With r2SCAN, we obtain for an interstitial platinum atom in gallium mononitride (GaN) (charge state +4) a Bader charge of one N atom 2.1 Å from the defect center of -1.35 e, a N Bader charge (mean of 4 atoms, 2.2 Å from defect centre) of -1.46 e, a Bader charge of one N atom 2.4 Å from the defect center of -1.50 e, a Ga Bader charge (mean of 3 atoms, 2.4 Å from defect centre) of 1.60 e, a Ga Bader charge (mean of 2 atoms, 2.8 Å from defect centre) of 1.62 e and a Bader charge of one Ga atom 2.9 Å from the defect center of 1.62 e.

With r2SCAN on r2SCAN+rVV10 geometries, we obtain for an N atom (in C8H27HfN4; bonded to H, 2 C and Hf; donating an H bond to O; one of 3 alike) of reacted Hf(NMe2)4 (turned into C8H27HfN4 (with H3 from the slab, on O)) on (111)-oriented TiN with O on every N site of the next growth layer and H attached to one of every three such O atoms (coverage = 0.62/nm2) (remark: an idealized termination; other products may be lower) a ground-state partial charge on N from Bader analysis of -1.29 e and a max–min spread in initial-state N 1s chemical shifts among like atoms of 0.07 eV.

With r2SCAN on r2SCAN+rVV10 geometries, we obtain for an N atom (bonded to 2 C and Si, and to Si of the surface) of intact adsorbed SiH3(NMe2) on bare (010) surface of NiSi (space group Pnma, b < a and b < c) (coverage = 0.89/nm2) (remark: the thin slab distorts; the surface is metastable, as it has a lower form) a ground-state partial charge on N from Bader analysis of -1.62 e, a final-state Bader charge of N, including the core-hole charge of -1.40 e and an extra electrons in the adsorbate's Bader volumes with the core hole relative to the ground state (overestimate of charge transfer) of 0.54.

With r2SCAN on r2SCAN+rVV10 geometries, we obtain for an N atom (in a molecule with no bond to the surface; bonded to H and 2 C) of intact adsorbed pyrrole on adsorbate-free Cu (111) facet (coverage = 1.14/nm2) a ground-state partial charge on N from Bader analysis of -1.36 e.

Calculations on Au on Si's site in beta-Si3N4 (space group P63/m) (charge -3, atom: N with 2 Si at 1.67 to 1.71 Å and 1 Au at 2.05 Å, 2.1 Å from the defect) with r2SCAN yield a ground-state q_Bader(N) of -2.03 e and a shift in the QTAIM atomic charge of N from its value in the defect-free crystal of 0.28 e.

With r2SCAN on r2SCAN+rVV10 geometries, we obtain for an N atom (in C2H6NSb; bonded to 2 C and Sb) of the adsorbed product of the step O-Sb(NMe2)2* + H → O-Sb(NMe2)* + HNMe2 (earlier: Sb(NMe2)3 binds at O-H and loses NMe2 as HNMe2) on silanol-terminated SiO2 (α-cristobalite, (101) face) with 4.9 single ≡Si–OH sites per nm² (coverage = 0.61/nm2) (remark: the product may have lower forms) a ground-state partial charge on N from Bader analysis of -1.30 e and a site-resolved N spin moment in the electronic ground state of 0.11 μ_B.

With r2SCAN on r2SCAN+rVV10 geometries, we obtain for an N atom (bonded to H, N and C) of intact adsorbed benzotriazole on fluorinated monoclinic HfO2(-111) surface (18.3 F/nm²) (coverage = 0.76/nm2) (remark: the surface is metastable, as it has a lower form; a bond of the surface opens) a ground-state partial charge on N from Bader analysis of -0.81 e, a final-state Bader charge of N, including the core-hole charge of -0.95 e and an extra electrons in the adsorbate's Bader volumes with the core hole relative to the ground state (overestimate of charge transfer) of 0.15.

With r2SCAN on r2SCAN+rVV10 geometries, we obtain for an N atom (in C8H24N4Zr; bonded to 2 C and Zr; one of 2 alike) of reacted Zr(NMe2)4 (split into C4H12F2N2Zr (with F2 from the slab, with no bond to the surface) and 2 × C2H6N (on Si)) on Si(100)-(2×1) with two F atoms per dimer, one at each end (coverage = 0.85/nm2) (remark: other products may be lower) a ground-state partial charge on N from Bader analysis of -1.27 e, a final-state Bader charge of N, including the core-hole charge of -1.21 e, an extra electrons in the adsorbate's Bader volumes with the core hole relative to the ground state (overestimate of charge transfer) of 0.21 and a max–min spread in initial-state N 1s chemical shifts among like atoms of 0.21 eV.

With r2SCAN on r2SCAN+rVV10 geometries, we obtain for an N atom (bonded to 2 C and Ta; one of 3 alike) of intact adsorbed Ta(NMe2)5 on clean, distorted cubic TaN(100) surface (coverage = 0.65/nm2) (remark: the thin slab distorts; the surface is metastable, as it has a lower form; partly dissociated, with a bond stretched by over 18%) a ground-state partial charge on N from Bader analysis of -1.25 e and a max–min spread in initial-state N 1s chemical shifts among like atoms of 0.12 eV.